Computed values

At the PET-OMat-S (machine-learned potential) level, GaInAsSb (Pmm2) (+2% uniaxial strain along [010]) shows a cell volume per atom of 30.2 Å³/atom. According to DFT-LDA, cubic perovskite LiBaF₃ has a cell volume per atom of 11.9 Å³/atom.